Simulation summary

| Formula | Symmetry | Method | Result |
|---|---|---|---|
| Ni8Ir2Ga | C2/m | r2SCAN | plasma frequency 3.19 eV; rms Fermi velocity 2.10 ×10⁵ m/s; resistivity times mean free path 12.7 ×10⁻¹⁶ Ω m²; lowest plasma frequency 2.87 eV; highest plasma frequency 3.47 eV; resistivity times mean free path along best axis 10.5 ×10⁻¹⁶ Ω m² |
| Pt5AuZn4 | #123 | r2SCAN | plasma frequency 7.11 eV; rms Fermi velocity 10.4 ×10⁵ m/s; resistivity times mean free path 10.7 ×10⁻¹⁶ Ω m²; lowest plasma frequency 6.99 eV; highest plasma frequency 7.33 eV; resistivity times mean free path along best axis 10.4 ×10⁻¹⁶ Ω m² |
| Y4Ag3Au2 | P-3m1 | r2SCAN | plasma frequency 3.35 eV; rms Fermi velocity 3.71 ×10⁵ m/s; resistivity times mean free path 17.8 ×10⁻¹⁶ Ω m²; lowest plasma frequency 3.17 eV; highest plasma frequency 3.44 eV; resistivity times mean free path along best axis 17.4 ×10⁻¹⁶ Ω m² |
| Hf4NiGa | #97 | r2SCAN | plasma frequency 3.04 eV; rms Fermi velocity 2.61 ×10⁵ m/s; resistivity times mean free path 15.8 ×10⁻¹⁶ Ω m²; lowest plasma frequency 2.30 eV; highest plasma frequency 4.14 eV; resistivity times mean free path along best axis 9.47 ×10⁻¹⁶ Ω m² |
| SrRu2O8 | C2/c | r2SCAN | plasma frequency 0.81 eV; rms Fermi velocity 0.84 ×10⁵ m/s; resistivity times mean free path 70.7 ×10⁻¹⁶ Ω m²; lowest plasma frequency 0.64 eV; highest plasma frequency 0.93 eV; resistivity times mean free path along best axis 54.5 ×10⁻¹⁶ Ω m² |
| TaCrAl | #38 | r2SCAN | plasma frequency 1.51 eV; rms Fermi velocity 1.50 ×10⁵ m/s; resistivity times mean free path 35.2 ×10⁻¹⁶ Ω m²; lowest plasma frequency 1.39 eV; highest plasma frequency 1.58 eV; resistivity times mean free path along best axis 31.9 ×10⁻¹⁶ Ω m² |
| HfAg4 | #87 | r2SCAN | plasma frequency 3.58 eV; rms Fermi velocity 6.31 ×10⁵ m/s; resistivity times mean free path 26.1 ×10⁻¹⁶ Ω m²; lowest plasma frequency 3.28 eV; highest plasma frequency 4.11 eV; resistivity times mean free path along best axis 20.2 ×10⁻¹⁶ Ω m² |
| CaYB12 | #225 | r2SCAN | plasma frequency 4.05 eV; rms Fermi velocity 9.37 ×10⁵ m/s; resistivity times mean free path 28.3 ×10⁻¹⁶ Ω m² |
| LaNi2Ge | #194 | r2SCAN | plasma frequency 4.57 eV; rms Fermi velocity 4.79 ×10⁵ m/s; resistivity times mean free path 12.5 ×10⁻¹⁶ Ω m²; lowest plasma frequency 2.75 eV; highest plasma frequency 5.25 eV; resistivity times mean free path along best axis 9.58 ×10⁻¹⁶ Ω m² |
| CaLa12Ni6 | #204 | r2SCAN | plasma frequency 2.11 eV; rms Fermi velocity 1.92 ×10⁵ m/s; resistivity times mean free path 23.5 ×10⁻¹⁶ Ω m²; spin polarisation of current -10 % |
| Ti4Bi2N | #139 | r2SCAN | plasma frequency 2.30 eV; rms Fermi velocity 2.68 ×10⁵ m/s; resistivity times mean free path 26.9 ×10⁻¹⁶ Ω m²; lowest plasma frequency 1.01 eV; highest plasma frequency 2.73 eV; resistivity times mean free path along best axis 19.4 ×10⁻¹⁶ Ω m² |
| YMg3Co8 | #160 | r2SCAN | plasma frequency 4.05 eV; rms Fermi velocity 3.33 ×10⁵ m/s; resistivity times mean free path 12.8 ×10⁻¹⁶ Ω m²; lowest plasma frequency 3.41 eV; highest plasma frequency 4.34 eV; resistivity times mean free path along best axis 11.2 ×10⁻¹⁶ Ω m² |